{"compound": "orthorhombic ThSeF2", "space_group": "Pmmn, No. 59", "method": "MS0", "remark": "doubtful", "electron effective mass m* [mₑ]": 3.07}
{"compound": "monoclinic Y2CoRh2Ge", "space_group": "C2/m, No. 12", "method": "HSE12", "D(E) averaged from about 0.4 eV below to about 0.4 eV above EF [states/eV per atom]": 0.405, "maximum phonon frequency at Γ (simulation cell) [cm-1]": 294.4, "mixing enthalpy with respect to R-3m Y2Rh3Ge and R-3m Y2Co3Ge [meV per atom]": -2.585}
{"compound": "cubic MgTiRuIr", "space_group": "F-43m, No. 216", "system": "biaxially strained by -1% in the (111) plane", "method": "HSE06 hybrid DFT", "softest optical mode frequency at q = 0 (negative if unstable) [cm-1]": 176.4}
{"compound": "tetragonal RhGa2", "space_group": "I4/mcm, No. 140", "method": "HSE06 hybrid DFT", "remark": "doubtful", "D(E) averaged from about 0.2 eV below to about 0.2 eV above EF [states/eV per atom]": 0.376, "G_VRH [GPa]": 59.92, "VRH-averaged elastic modulus E [GPa]": 156.7, "polycrystalline Poisson's ratio ν (Hill average)": 0.308}